Computed values

Compound; Symmetry; Case; Theory; Result
Sr2ZrAlO6; Fm-3m; Sn substituting for Zr, 1 in 4; r²SCAN; density of states within about 0.4 eV of the Fermi level 0.480 states/eV per atom
UOs2Si2; Fmmm; -; PBEsol+SOC; "density of states within about 0.4 eV of the Fermi level 1.113 states/eV per atom; largest spin moment on one atom 0.851 μB; largest orbital moment on one atom, in size 1.299 μB"
Sr2FeNiO6; Fm-3m; point defect Cu_Fe, 1 in 4; r²SCAN; "density of states within about 0.4 eV of the Fermi level 0.553 states/eV per atom; largest spin moment on one atom 2.889 μB"
β-Ti3Au; Pm-3n; Ru substituting for Ti, 1 in 24; r²SCAN; density of states within about 0.4 eV of the Fermi level 0.913 states/eV per atom
Sc2ZrCoCu2Al3; Amm2; -; r²SCAN; density of states within about 0.4 eV of the Fermi level 0.787 states/eV per atom
C11b Ti2Pd; -; point defect Pt_Pd, 5.56% Pt; r²SCAN; density of states within about 0.4 eV of the Fermi level 0.689 states/eV per atom
WC-type niobium nitride; P-6m2; -; GGA-PBEsol; density of states within about 0.4 eV of the Fermi level 0.157 states/eV per atom
YPd6Ga4; P-6m2; -; HSE12; density of states within about 0.4 eV of the Fermi level 0.318 states/eV per atom
MgPd5Te; P4/mmm; point defect Se_Te, 1 in 4; HSE; density of states within about 0.4 eV of the Fermi level 0.223 states/eV per atom
VMo2TaS8; Imm2; -; rVV10; "density of states within about 0.4 eV of the Fermi level 0.260 states/eV per atom; spin polarisation near the Fermi level -22.41 %; largest spin moment on one atom 0.994 μB"
ScTi3; P63/mmc; point defect Vac_Ti^0, 24-atom cell; HSE; density of states within about 0.4 eV of the Fermi level 0.780 states/eV per atom
ordered CaGa0.5Al0.5; Cmcm; point defect Pb_Ga, 1 in 8; BEEF-vdW; density of states within about 0.4 eV of the Fermi level 0.625 states/eV per atom